DFT results

crystal, system, functional, length of the shortest adsorbate-to-surface O-Ti bond [Å]
MeCHO adsorbed on bare TiN(100), "coverage 0.86 per nm², intact", vdW-DF2, 1.85